GW (G0W0@PBE) run on wurtzite AlAs in P6₃mc, #186 finished: calculated band gap = 2.37 eV; vs observed: AlAs (F-43m): band gap 2.15 eV (300 K)
MACE-MPA-0 (machine-learned potential) run on Zr3Ge3N8 in Imm2 finished: volume = 12.4 Å³ per atom
GFN1-xTB (tight binding) run on Pb₄SeTe₃ in R3̄m, #166, [112̄0] axis strained uniaxially by +3% finished: energy relative to the unstrained cell = 4.464 meV/atom, uniaxial stress, positive in tension = 1.665 GPa
HSE06@PBE run on Ga2SeS, sheet, -0.5% biaxial strain in its plane (remark: doubtful) finished: electron affinity = 3.43 eV
PBE+D3(BJ) run on WMoS₂Te₂ in P6̄m2, #187 finished: formation energy = -0.53 eV per atom
DFT-PBE run on PbSrSn2O6 in Fm-3m finished: calculated smallest direct gap = 1.056 eV
PET-OMAD-S (machine-learned potential) run on InAlSb₂ in P3m1, #156, [112̄0] axis strained uniaxially by +2% finished: lowest optical phonon at the zone centre (negative if imaginary) = 37.27 cm⁻¹
DFT-PBEsol run on ZrNbN2 in P-3m1 finished: formation energy = -1.34 eV per atom
DFT-PBE run on NaLaVO₄ in I4mm, #107, under +1.8% shear between [001] and [100] finished: mean distance to the nearest neighbour = 2.049 Å, shortest distance from O to its first shell of neighbours = 1.842 Å, longest distance from O to its first shell of neighbours = 2.336 Å
RPBE run on WMo₃N₄ in P3̄m1, #164, [11̄00] axis strained uniaxially by +2% finished: density of states within about 0.2 eV of the Fermi level = 0.434 states/eV per atom
DFT-PBE run on diamond (C), (001) biaxial strain, ε = -1% finished: static dielectric constant = 5.8; vs observed: C (diamond, Fd-3m): static permittivity 5.5 (undoped)
DFT-PBE run on CdZnS₂ in P3m1, #156 finished: volume = 23.0 Å³ per atom